Computed values

Within hybrid DFT (HSE06), orthorhombic Co2NiAgAl4 in Cmmm (remark: doubtful: it includes the strain energy of another functional's geometry) is found to have a heat of formation of -0.3 eV per atom. tetragonal SrAu2ZnGa in I-4m2 was studied in DFT (r2SCAN), where its heat of formation equals -0.6 eV per atom.